Calculated properties

Ge(100)-(2×1), with one SH and one H on each dimer, and every SH on the same side of the row, recoil ejection of Ge(SH) from the surface, kick along the outward normal to the group Ge(SH) as a whole, which has 3 Ge-Ge bonds to the surface and whose Ge lies 2.38 Å below the highest atom, 1.28 nm² cell at 0 K, one trajectory after a recoil of 6.926 eV | r2SCAN molecular dynamics | atomic-sphere magnetic moment of the Ge(SH) group at t = 173.52 fs: 0.20 Bohr magnetons | atomic-sphere magnetic moment of the Ge(SH) group at t = 219.72 fs: 0.26 Bohr magnetons